[PET-MAD-S 1.6 (machine-learned potential)] Cs3F2Cl in #164: lowest zone-center optical phonon frequency (negative if imaginary) = 43.66 1/cm
[PBEsol] CsScS2 in P63/mmc: bulk elastic modulus = 51 GPa
[HSE06] In2AgSc in #225: polycrystalline longitudinal sound velocity = 3.517 km s⁻¹, transverse wave speed c_T in a polycrystalline solid = 1.604 km s⁻¹, Debye temperature from elastic constants = 193.8 K
[HISS] Zn2HgMgTe4 in #115: calculated E_gap = 1.99 eV
[PET-OMat-S (machine-learned potential)] Hg5S2Se3 in #119: lowest zone-center optical phonon frequency (negative if imaginary) = 20.97 1/cm
[LDA] SnRbAs in #160: atomic volume = 31.5 Å³ per atom
[MACE-MPA-0 (machine-learned potential)] Tl2MgSeSTe2 in #1: Voigt–Reuss–Hill shear modulus = 9.66 GPa, Young's modulus (Voigt–Reuss–Hill average) = 25.13 GPa, ν_H = 0.301, polycrystalline longitudinal sound velocity = 2.452 km s⁻¹, transverse wave speed c_T in a polycrystalline solid = 1.310 km s⁻¹, Debye temperature from elastic constants = 134.9 K
[PBEsol] SnGe5N8 in #216: atomic volume = 10.5 Å³ per atom